Computed values

Compound; Space group; System; Theory; Remark; Result
Ti2Co7; Fmmm; (001) surface, 5.8 Å film; PBEsol; doubtful; magnetic moment per atom 0.9 μ_B/atom
La2Rh2Zn; C2/c; (001) surface, 3.8 Å film; r2SCAN; -; E_surf 1.2 J m-2
Ba3TaN3; #63; -; PET-MAD-S 1.6+D3(BJ) (machine-learned potential); -; frequency of the highest optical mode at Γ in the computed cell 735.0 cm-1
Ti6V6Mn2Cu; #69; -; PET-OMat-S (machine-learned potential); -; volume per atom 14 Å³ per atom